When a full inhibitor layer of butanoic acid (bound by nPrCOOH → C4H7O2* + ½ H2) on Cu(111) (clean surface) (1.48 nm² supercell, coverage of 6.1 molecules/nm²) is calculated with r2SCAN+rVV10, the diameter of the widest opening once the most weakly held molecule is removed is 2.0 Å, the fraction of the surface covered by the molecules' van der Waals spheres is 1, the diameter of the widest opening is 0.2 Å and the mean height of the molecules' top atoms above the surface is 6.7 Å.
We ran r2SCAN+rVV10 on a full inhibitor layer of 1-hexyne (bound by BuCCH → C6H9* + ½ H2) on Mo(110) (clean surface) (1.54 nm² supercell, coverage of 5.9 molecules/nm²) and found that its diameter of the widest opening once the most weakly held molecule is removed is 0.6 Å, its fraction of the surface covered by the molecules' van der Waals spheres is 0.99, its diameter of the widest opening is 0.6 Å and its mean height of the molecules' top atoms above the surface is 7.6 Å.